Computed values

Crystal & Case & Method & Remark & Log10 of the forward rate constant in s⁻¹ (200 °C) & Log10 of the forward rate constant in s⁻¹ (300 °C) & Log10 of the forward rate constant in s⁻¹ (400 °C) \\
\hline
the reaction Ru(acac)3* → Ru(acac)2* + acac* on Ru(10-11) & acac: acetylacetonate & harmonic transition-state theory on r²SCAN+rVV10//rev-vdW-DF2 & the same calculation in rev-vdW-DF2 missed its lab check on barriers; close to its periodic image, so may depend on the cell's size & 6.0 & 7.3 & 8.2 \\